Calculated properties

[DFT-PBE] triclinic ordered Ta0.5Nb0.5VO4 in P-1, No. 2 (remark: doubtful: the cell and its end members may not have kept one structure): excess enthalpy over a mechanical mixture of C2/m TaNb3O8 and C2/m TaV3O8 = -53.79 meV per atom